Calculated properties

NiSi (Pnma), antisite disorder, long-range order parameter 0.90, where 1 is ordered and 0 random / r²SCAN on PBEsol geometries / approximate percentage of the projected density of states at EF on Ni atoms 82 % / approximate percentage of the projected density of states at EF on Si atoms 18 %
Al5W (P6322), randomly placed W atoms on Al sites, 6.2 per 100 lattice sites, or 8% of the Al sites / r²SCAN on PBEsol geometries / approximate percentage of the projected density of states at EF on Al atoms 18 % / approximate percentage of the projected density of states at EF on W atoms 82 %
molybdenum (Im3̄m), randomly distributed N interstitials, 3.0 defects per 100 lattice sites / r²SCAN on PBEsol geometries / approximate percentage of the projected density of states at EF on Mo atoms 100 % / approximate percentage of the projected density of states at EF on N atoms 0.0 %
Al₄Ca (I4/mmm), randomly located calcium vacancy defects (V_Ca), concentration 30% on the calcium sublattice, 6.0 per 100 sites overall / r²SCAN on PBEsol geometries (remark: a cell changed shape, which a film might not allow) / approximate percentage of the projected density of states at EF on Ca atoms 21 % / approximate percentage of the projected density of states at EF on Al atoms 79 %